## TaMnPd6 (P4/mmm)
r²SCAN results
enthalpy of formation: -0.48 eV atom⁻¹

## LaPtAuSn$_{2}$ (P4/nmm)
r²SCAN results
enthalpy of formation: -0.87 eV atom⁻¹